## Cd12Zn3SnSe16 (I-43m)
r2SCAN+rVV10 results
formation energy: -0.69 eV per atom

## La17O36Sc6Y (P1)
HSE06 results
volume: 16.3 Å³ per atom